{"formula": "reaction MoO2(acac)2* → MoO2(acac)* + acac* on Mo(321)", "case": "acac: acetylacetonate", "xc": "harmonic transition-state theory on optB88-vdW//rev-vdW-DF2", "remark": "the same calculation in rev-vdW-DF2 missed its lab check on barriers; the barrier may be far too high, as the path may not begin at the reactant's lowest pose; no saddle, as the path falls straight to the products", "log10 of the forward rate constant in s⁻¹ at 200 °C": 10.0, "log10 of the forward rate constant in s⁻¹ at 300 °C": 10.6, "log10 of the forward rate constant in s⁻¹ at 400 °C": 11.1, "log10 kb (s⁻¹ per site, unit coverages) at 300 °C": -3.4}
{"formula": "borophosphosilicate glass (Si28B6P4O75, B:P:Si = 3:2:14)", "case": "reaction P-O + HCl → P-Cl + H-O of one molecule with one P-O bond, in the product formed at one bond taken as typical, 1.57 Å long, attacked P 4-fold coordinated by O, leaving O attached to 1 P and 1 Si at 123° from the bond", "xc": "r²SCAN+rVV10", "remark": "the glass is a bond-switching model", "net atomic charge on the attacked P (Bader) [e]": 3.58, "Bader charge on the leaving O atom [e]": -1.47, "QTAIM charge of the molecule's Cl atom [e]": -0.60, "partial charge (Bader) on the transferred H [e]": 0.67}
{"formula": "wurtzite AlN", "case": "substitutional beryllium impurity at the aluminum site neighboring a vacancy on the aluminum sublattice (Be_Al–V_Al), charge -1, spin 3/2, about Cs symmetry, nucleus: Al with 4 N at 1.87 to 1.91 Å, 1.87 Å from the atom with the most spin, mean of 2 alike", "xc": "PBEsol on HSE06 geometries", "remark": "a state with opposed spins is lower; the ground state is unsure; the isotropic part lacks core polarization", "isotropic component of the aluminum-27 hyperfine interaction [MHz]": -8.63, "²⁷Al anisotropic hyperfine constant b (A∥ = a + 2b) [MHz]": 0.32}
{"formula": "H interstitial in amorphous In-W-O (In:W = 5:1)", "xc": "HSE06 (relaxed in HSE06)", "remark": "a learned potential made the glass; not checked against measurements; in r2SCAN it would probably ionise first at some sites", "σ over sites of the lowest single-hop barrier for metal-bonded H to hydroxyl, charge -1 [eV]": 0.41, "σ of the lowest single-hop Em over sites (H transfer from metal to metal, charge -1) [eV]": 0.23}
{"formula": "RuAl", "sg": "No. 221", "case": "antisite mixing between the sublattices, S = 0.91, where S = 1 is full order and S = 0 a random alloy, magnetic moments started ferromagnetic", "xc": "DFT-PBEsol", "typical nearest-neighbour Al–Al separation [Å]": 2.88, "typical separation of Al from its nearest Ru neighbour [Å]": 2.56, "typical nearest-neighbour Ru–Ru separation [Å]": 2.94}
{"formula": "RhClI2···HI precursor complex on the gas-phase protolysis pathway to RhI3 + HCl", "case": "spin-zero state", "xc": "PBE0-D3(BJ)//ωB97X-D3(BJ)", "remark": "not checked against measurements; a ground state's spin is unsure", "enthalpy at 298 K with respect to the infinitely separated reactants [kJ mol⁻¹]": -51.0}
{"formula": "α-cristobalite SiO2(101) with a single-silanol surface concentration of 4.9 × 10¹⁴ cm⁻²", "case": "reaction Ge-O-H* + SiCl4 → Ge-O-SiCl3* + HCl (next cycle's ligand exchange; following O-H* + GeCl4 → O-GeCl3* + HCl and then O-GeCl3* + H2O → O-GeCl2(OH)* + HCl and then O-GeCl2(OH)* + H2O → O-GeCl(OH)2* + HCl and then O-GeCl(OH)2* + H2O → O-Ge(OH)3* + HCl; the grafted Ge is bonded to one O of the surface), periodic cell with a 1.63 nm² cross section", "xc": "HSE06-D3(BJ)//r²SCAN+rVV10", "calculated initial band gap Eg of the thin slab with its surface states [eV]": 7.56, "top of the slab's occupied states referenced to vacuum before the step [eV]": -8.99, "lowest unoccupied orbital energy of the unreacted slab on the vacuum scale [eV]": -1.43, "calculated post-reaction bandgap of the thin slab with surface states included and any volatile product desorbed [eV]": 7.36, "highest occupied orbital energy E_HOMO of the reacted slab (vacuum level at zero, any gaseous product desorbed) [eV]": -9.13, "slab ε_LUMO referenced to the vacuum level (after the step, any evolved gas removed) [eV]": -1.77}
{"formula": "monoclinic HfO2", "sg": "No. 14", "case": "substitutional titanium impurity at the hafnium site neighboring interstitial lithium (Ti_Hf–Li_i), charge 0, spin 1/2, about C1 symmetry, nucleus: Hf with 7 O at 2.06 to 2.26 Å, 3.39 Å from the atom with the most spin", "xc": "DFT-HSE06", "remark": "hardly checked against measurements for such a metal; the isotropic part lacks core polarization", "Hf-177 isotropic HFCC [MHz]": 5.62, "dipolar ¹⁷⁷Hf hyperfine coupling constant T (A∥ = a_iso + 2T) [MHz]": 0.22}
{"formula": "c-Si", "case": "bismuth at a substitutional site neighboring interstitial chlorine (Bi_Si–Cl_i), M_tot = 1 μ_B at q = +1, M_tot = 0 μ_B at q = 0", "xc": "DD-r²SCAN", "remark": "it has rearranged away from the named sites; one charge is never the lowest (negative U); the pair isn't bound at some charges; such values missed their lab check", "PL FWHM (0 K, electron capture, initial charge +1) [eV]": 0.07, "luminescence band width at 0 K for capture of a hole by the defect with charge 0 [eV]": 0.07}
{"formula": "ZB GaAs", "case": "substitutional zinc impurity at the gallium site neighboring a vacancy on the arsenic sublattice (Zn_Ga–V_As), +1 charge state, S = 1/2, symmetry close to Cs", "xc": "PBEsol on HSE06 geometries", "remark": "this charge is never the stable one", "summed spin population Σρ(As) [electrons]": 0.28, "summed spin population Σρ(Ga) [electrons]": 0.67, "summed spin population Σρ(Zn) [electrons]": 0.05}
{"formula": "Pca2_1 Hf0.5Zr0.5O2 (001) slab in vacuum (6 cation layers)", "case": "c-axis polar, Hf and Zr planes alternating, (1×2) cell, 2 OH⁻ adsorbed at the positive polar face and 2 H⁺ at the negative polar face, 1 Zn substituted for Hf and 1 O vacancy in each 53 Å² cell, dopants in the first cation layer of the negative polar face", "xc": "r²SCAN+rVV10", "remark": "this method missed its lab check; includes a lasting rearrangement of the host; the doped film is only metastable with the dopants in the middle; includes a rearrangement of a face with the dopants in the middle", "dopant segregation energy referenced to the mid-film site, negative when segregation is favored [eV per Zn]": -1.381}
{"formula": "Al(CH3)3 adsorbed on Al-terminated Al3Ta(110) precovered with 17.2 Al per nm²", "case": "1.4 nm² cell", "xc": "RPBE//rev-vdW-DF2", "remark": "the same calculation in rev-vdW-DF2 missed its lab check on clean surfaces", "adsorption energy, with more negative values meaning stronger binding [eV]": 0.03}
{"formula": "the reaction SiH3N(CH3)2* → SiH2N(CH3)2* + H* on Ni/Si-terminated NiSi(111) precovered with 1.9 Me-amd per nm²", "case": "1.54 nm² cell, Me-amd: N,N'-dimethylacetamidinate", "xc": "rev-vdW-DF2", "remark": "the layer rearranges into a higher form than its reference, and a lower one may exist; the search may have missed a lower arrangement of the layer", "TS Si···H distance (bond cleavage) [Å]": 2.53, "ν_imag of the transition state (magnitude, slab frozen) [cm^-1]": 418, "total net Bader charge of the adsorbed species in the TS geometry [e]": -0.63, "zero-point energy correction to the forward activation energy [eV]": -0.06}
{"formula": "beta-Si3N4", "sg": "P63/m", "case": "Si on N's site next to Ti on Si's site, charge +3, spin 1, on the N site with 3 Si at a mean 1.74 Å, about Cs symmetry, nucleus: N with 3 Si at 1.74 to 1.78 Å and 1 Ti at 2.59 Å, 2.59 Å from the atom with the most spin, mean of 2 alike", "xc": "r²SCAN on HSE06 geometries", "¹⁴N NQCC [MHz]": -1.63, "atomic spin population (Voronoi partitioning) [electrons]": 0.018}
{"formula": "free-standing SnO2 in the rutile structure (P42/mnm, (110) slab, thickness = 6 cation layers)", "case": "(2×1) slab cell, clean, 2 N-for-O substitution and 1 V_O per 43 Å² surface unit cell, dopants in the subsurface cation layer (second from the surface)", "xc": "PBEsol on r²SCAN+rVV10 geometries", "remark": "the same calculation in r2SCAN+rVV10 missed its lab check", "E_seg relative to the film center (negative favors segregation) [eV per N]": -0.152}
{"formula": "oxygen interstitial close to the amorphous HfO2/amorphous InGaZn4O7 interface", "case": "0.5 Å into the amorphous InGaZn4O7 from interface 1, bonded to 1 Ga + 1 In + 2 Zn at charge 0, bonded to 1 Ga + 1 In + 2 Zn at charge -2", "xc": "DFT-HSE06", "remark": "one site in one model; a metastable level; the glass itself may hold the carrier; includes a wider rearrangement of the stack; the defect moves or rebonds away from this site; this method missed its lab check; includes rebonding", "energy of the vertical -2 → -1 charge transition level measured from the valence band edge of amorphous InGaZn4O7 [eV]": 0.49, "Franck-Condon relaxation energy in charge state -1 after the vertical transition from -2 [eV]": 1.15, "mass-weighted distortion ΔQ (-1/-2) [amu^½ Å]": 7.1}